{"compound": "bulk InP (F-43m) in which 3.12% of the indium sites are occupied by hafnium (impurity density 6.1×10²⁰ cm⁻³)", "system": "periodic array of neutral dopants, at the undoped r2SCAN+rVV10 lattice, no spin-orbit coupling", "method": "TASK on r2SCAN geometries", "remark": "not checked against measurements", "Hf contribution to the conduction band minimum [%]": 0.2, "energy of the minority-spin conduction band edge relative to the majority-spin edge [eV]": 0.018}